Computed values

Task: estimate the a collision-limit estimate on ωB97M-V//PBE0-D3(BJ) result for the gas-phase reaction BMe3(NH2Me) → BMe3 + MeNH2 (remark: not checked against measurements; at the collision or kT/h limit).
Answer: log10 of the upper limit to the high-pressure-limit rate constant (s⁻¹) at 400 °C 13.1

Q: What does a collision-limit estimate on ωB97M-V//PBE0-D3(BJ) give for the gas-phase reaction CuCl(CNMe) → CuCl + CNMe (CNMe: methyl isocyanide) (remark: not checked against measurements; unsure, as CCSD(T) disagrees)?
A: The log10 of the upper limit to the high-pressure-limit rate constant (s⁻¹) at 200 °C is -4.5, the log10 of the upper limit to the high-pressure-limit rate constant (s⁻¹) at 300 °C is -0.6 and the log10 of the upper limit to the high-pressure-limit rate constant (s⁻¹) at 400 °C is 2.1.

Q: What does a collision-limit estimate on ωB97M-V//PBE0-D3(BJ) give for the gas-phase reaction Ir(dmamp)3 → Ir(dmamp)2 + dmamp (dmamp: 1-dimethylamino-2-methyl-2-propoxo) (remark: not checked against measurements; the functionals disagree widely)?
A: The log10 of the upper limit to the high-pressure-limit rate constant (s⁻¹) at 200 °C is -1.0, the log10 of the upper limit to the high-pressure-limit rate constant (s⁻¹) at 300 °C is 3.2 and the log10 of the upper limit to the high-pressure-limit rate constant (s⁻¹) at 400 °C is 6.1.

Task: estimate the a collision-limit estimate on ωB97M(2)//PBE0-D3(BJ) result for the gas-phase reaction Si(OMe)3(OEt) → Si(OMe)2(OEt) + OMe (remark: not checked against measurements).
Answer: log10 of the upper limit to the high-pressure-limit rate constant (s⁻¹) at 200 °C -37.8, log10 of the upper limit to the high-pressure-limit rate constant (s⁻¹) at 300 °C -27.8 and log10 of the upper limit to the high-pressure-limit rate constant (s⁻¹) at 400 °C -20.7